DFT results

formula; system; method; remark; C_Q(⁶⁷Zn) [MHz]
non-crystalline InGaZnO4 formed by cooling at 270 kelvin per picosecond; Zn atom (bonded to 3 O at 1.85 to 2.01 Å), defect-free, melt-quenched sample 1; r²SCAN with semicore states; "such values missed their lab check; a learned potential made the glass"; 52.2